Computed values

crystal; space group; system; theory; computed minimum direct band gap [eV]
TaOsSb; F-43m; (110) surface, 8.7 Å film; HSEsol; 0.578
Rb2CdO2 (rubidium cadmium oxide); #60; -; SG4; 1.392